Q: What does r2SCAN+rVV10 give for a surface Ti atom (bonded to 5 O, and to F of the adsorbate; 0.8 Å below the adsorbate-free surface's top heavy atom) beside intact adsorbed HF on bare anatase-phase TiO2 (101) substrate (adsorbate coverage of 0.86 per nm²)?
A: The d_min(Ti–O) is 1.82 angstrom, the longest Ti–O bond is 2.05 angstrom and the r(Ti_surf–F_ads) is 2.38 angstrom.